the transfer of one hydrogen atom from NH3* to the surface, leaving NH2*, on Rh(111) initially covered with 1.9 EtCp groups/nm² (1.57 nm² of surface per periodic cell) was studied in r²SCAN+rVV10//rev-vdW-DF2 (remark: the same calculation in rev-vdW-DF2 missed its lab check on clean surfaces' barriers; the slab's lower magnetic state isn't used; the clean surface's cell may differ in width), where its change in apparent activation energy relative to the clean surface, both measured from the gas phase equals 0.23 eV.